First-principles data

HfTi2V3N6 (C2/m), -2% uniaxial strain along [001]
functional: r²SCAN
density of states within about 0.4 eV of the Fermi level: 0.545 states/eV per atom
energy relative to the unstrained cell: 6.840 meV/atom
uniaxial stress, positive in tension: -11.64 GPa

ordered TaW₀.₅Mo₀.₅S₄ (Cm, monoclinic), shear strain of +4.5% between the [010] and [100] directions
functional: LDA
density of states within about 0.4 eV of the Fermi level: 0.412 states/eV per atom
energy relative to the unstrained cell: 2.114 meV/atom
shear stress: 0.797 GPa

Ta₂MoC₃ (C2/m, monoclinic)
functional: GGA-PBEsol
density of states within about 0.4 eV of the Fermi level: 0.396 states/eV per atom

Co₄Hf₄Ge₇ (I4/mmm, tetragonal)
functional: r²SCAN
remark: doubtful: the average over energy may be far from the value at the Fermi level itself, and can even change the other way
density of states within about 0.4 eV of the Fermi level: 0.514 states/eV per atom

monoclinic MoTe₂
functional: LDA
density of states within about 0.4 eV of the Fermi level: 0.379 states/eV per atom

WMo₂ReS₈ (Pmm2, orthorhombic), ε_[001] = -1.5%, uniaxial
functional: optB88-vdW
density of states within about 0.4 eV of the Fermi level: 0.249 states/eV per atom
energy relative to the unstrained cell: 2.226 meV/atom
uniaxial stress, positive in tension: -2.623 GPa

Co₂RuO₄ (Imma, orthorhombic), under uniaxial strain of +2% in the [010] direction, other dimensions fixed
functional: GGA-PBE
density of states within about 0.4 eV of the Fermi level: 0.557 states/eV per atom
spin polarisation near the Fermi level: -12.73 %
largest spin moment on one atom: 2.167 μB
energy relative to the unstrained cell: 3.670 meV/atom
uniaxial stress, positive in tension: 5.698 GPa

NbWMo₂Se₈ (P3m1, trigonal), biaxial ε∥ = -2%, (0001) plane
functional: GFN1-xTB (tight binding)
density of states within about 0.4 eV of the Fermi level: 0.290 states/eV per atom
energy relative to the unstrained cell: 7.542 meV/atom
mean in-plane stress, positive in tension: -3.302 GPa

B₂NAs (Imm2, orthorhombic)
functional: rVV10
density of states within about 0.4 eV of the Fermi level: 0.124 states/eV per atom

Ga2B4N5As (P3m1)
functional: PBE+D3(BJ)
remark: doubtful: the k-mesh, or the interpolation on it, may be too coarse
density of states within about 0.4 eV of the Fermi level: 0.185 states/eV per atom

BaSr₂Ge₃O₉ (P4/mmm, tetragonal), biaxial ε∥ = +4.5%, (110) plane
functional: LDA
density of states within about 0.4 eV of the Fermi level: 0.222 states/eV per atom

Ag2BiAsSnS6 (P312)
functional: GGA-PBE
remark: doubtful
density of states within about 0.4 eV of the Fermi level: 0.111 states/eV per atom

HfTi₆C₇ (R3̄m, rhombohedral), biaxial ε∥ = -4.5%, (0001) plane
functional: r²SCAN
density of states within about 0.4 eV of the Fermi level: 0.140 states/eV per atom

ScSe (P3̄m1, trigonal), biaxial ε∥ = +1%, (0001) plane
functional: PBE+D3(BJ)
density of states within about 0.4 eV of the Fermi level: 0.464 states/eV per atom
energy relative to the unstrained cell: 1.535 meV/atom
mean in-plane stress, positive in tension: 1.157 GPa

Mn₂FeNi₉ (Cmmm, orthorhombic), (001) plane strained biaxially by +2%, remaining dimensions unchanged
functional: GGA-PBEsol
density of states within about 0.4 eV of the Fermi level: 0.874 states/eV per atom
spin polarisation near the Fermi level: -17.33 %
largest spin moment on one atom: 3.209 μB
energy relative to the unstrained cell: 10.39 meV/atom
mean in-plane stress, positive in tension: 8.132 GPa

In2PI (P3m1), at 6 GPa
functional: PBE+D3(BJ)
density of states within about 0.4 eV of the Fermi level: 0.239 states/eV per atom

Pt10GaAlP2 (Pmmm), +1.5% uniaxial strain along [100]
functional: GGA-PBEsol
density of states within about 0.4 eV of the Fermi level: 0.209 states/eV per atom
energy relative to the unstrained cell: 1.623 meV/atom
uniaxial stress, positive in tension: 2.286 GPa

InB2N3 (Cm)
functional: vdW-DF-cx
density of states within about 0.4 eV of the Fermi level: 0.159 states/eV per atom

NbW₂Mo₂Si₁₀ (Fmmm, orthorhombic), biaxial ε∥ = +1.6%, (100) plane
functional: GGA-PBEsol
density of states within about 0.4 eV of the Fermi level: 0.225 states/eV per atom
energy relative to the unstrained cell: 11.35 meV/atom
mean in-plane stress, positive in tension: 8.188 GPa

CeVO₄ (I4₁/amd, tetragonal), biaxial ε∥ = -0.8%, (100) plane
functional: GGA-PBE
remark: doubtful
density of states within about 0.4 eV of the Fermi level: 0.759 states/eV per atom
spin polarisation near the Fermi level: 84.46 %

SnZnSe₂ (I4/mcm, tetragonal)
functional: r²SCAN
density of states within about 0.4 eV of the Fermi level: 0.383 states/eV per atom

WCr₃O₈ (Cmmm, orthorhombic), biaxial ε∥ = +1.6%, (001) plane
functional: GGA-PBE
density of states within about 0.4 eV of the Fermi level: 0.250 states/eV per atom
spin polarisation near the Fermi level: 81.10 %
largest spin moment on one atom: 2.712 μB

δ-MoN (P6₃mc, hexagonal), biaxial ε∥ = -0.8%, (0001) plane
functional: optB86b-vdW
density of states within about 0.4 eV of the Fermi level: 0.393 states/eV per atom

Pd₆Si₂Ge (P3, trigonal)
functional: GGA-PBE
density of states within about 0.4 eV of the Fermi level: 0.206 states/eV per atom

MnFePt (Fmm2, orthorhombic), same cell size and shape as MnFeNi
functional: GGA-PBE
density of states within about 0.4 eV of the Fermi level: 0.964 states/eV per atom
largest spin moment on one atom: 1.635 μB

Cu₂CrO₄ (C2/c, monoclinic)
functional: GGA-PBEsol
remark: doubtful: it relaxed to a cell whose proportions differ from the given one's by over 8%
density of states within about 0.4 eV of the Fermi level: 0.664 states/eV per atom
spin polarisation near the Fermi level: 52.12 %
largest spin moment on one atom: 1.903 μB

MoSi3C4 (Cm)
functional: GGA-PBE
remark: doubtful: the average over energy may be far from the value at the Fermi level itself, and can even change the other way
density of states within about 0.4 eV of the Fermi level: 0.233 states/eV per atom

Na2LiNi3O6 (P-1)
functional: RPBE
density of states within about 0.4 eV of the Fermi level: 0.299 states/eV per atom
spin polarisation near the Fermi level: 82.06 %
largest spin moment on one atom: 0.762 μB

MnVO₄ (Cmcm, orthorhombic)
functional: LDA
density of states within about 0.4 eV of the Fermi level: 0.425 states/eV per atom
spin polarisation near the Fermi level: -72.43 %
largest spin moment on one atom: 1.934 μB

Si7C4Ge3 (Cm)
functional: vdW-DF-cx
density of states within about 0.4 eV of the Fermi level: 0.125 states/eV per atom

Zr2NbN3 (C2/m)
functional: GGA-PBE
density of states within about 0.4 eV of the Fermi level: 0.383 states/eV per atom
energy relative to the Immm order: -2.337 meV/atom

MnOTe (Imm2), +2% biaxial strain in the (001) plane, other dimensions held
functional: GGA-PBEsol
density of states within about 0.4 eV of the Fermi level: 0.459 states/eV per atom
largest spin moment on one atom: 2.925 μB
energy relative to the unstrained cell: 4.741 meV/atom
mean in-plane stress, positive in tension: 2.078 GPa